First-principles data

* SiO2 on (1-100) GaN, Si atom (bonded to 4 O at 1.57 to 1.82 Å; 2.7 Å from the defect's centre; 5.3 Å into the amorphous SiO2 from the interface) at an O vacancy (charge +2; 4.3 Å into the amorphous SiO2 from the interface) in a stack: HSE06 ΔSCF (remark: atoms' shifts narrowly missed their lab check; one small model of the interface; the frozen core made Si's shifts 12% too large in test molecules; not converged with the cell's size) Si 2p binding energy shift relative to the average inside the defect-free amorphous SiO2 2.19 eV